[r2SCAN] Cu2MnHfS4 (I-42m): cohesive energy E_c including the spin-orbit interaction = 4.58 eV per atom
[r2SCAN] C15 LaMg2 (Fd-3m): mean interband ε″ (800–2500 nm) = 50
[r²SCAN+U] LiTlPuCl6 (P-31c): magnetic moment at the Pu site = 3.87 μB
[r2SCAN] Ti8C4N3 (C2/m): formation energy from the elements = -1.4 eV per atom
[r2SCAN] beta-copper diarsenate: hydrostatic pressure coefficient of the energy gap = -71.0 meV/GPa, calculated V(dE_g/dV) = 4.50 eV, calculated direct band gap deformation potential ∂E_g,dir/∂ln V = 4.63 eV, volume dependence of the magnetic moment, ∂ln m/∂ln V = 0.01, bulk modulus B = 63.3 GPa
[r2SCAN] HfPt3Al (C2/m): CIE L* = 76, redness (a*) = 0.00, CIELAB b* (+ yellow, − blue) = 6, chroma (C*_ab) = 6
[r2SCAN] NaNi2S3 (P-3m1): V/N = 18 Å3/atom
[r2SCAN] Hf5ZrIn6 (Immm): ω_p = 4.90 eV, RMS Fermi velocity = 6.10 ×10⁵ m/s, product of electrical resistivity ρ and carrier mean free path λ = 13.0 ×10⁻¹⁶ Ω m², plasma frequency along the direction where it is lowest = 4.16 eV, largest intraband plasma frequency = 5.34 eV, ρλ along the most favorable axis = 11.2 ×10⁻¹⁶ Ω m²
[r²SCAN+rVV10] RbTbTe2 (R-3m): V/N = 37 Å3/atom
[r2SCAN] NiIr2Ga3 (P4/mmm): V_zz(Ni) = -2.84 ×10²¹ V/m², Ni quadrupolar asymmetry parameter η_Q = 0.00, Ni NQCC (absolute value) = 11.1 MHz, highest nuclear quadrupole resonance frequency of nickel = 5.57 MHz
[r2SCAN] Hf2ZrNi2Pt2As4 (Pm): formation energy from the elements = -0.8 eV per atom
[r2SCAN] Zn2InAl (R-3m): electronic DOS at the Fermi energy = 0.27 per eV per atom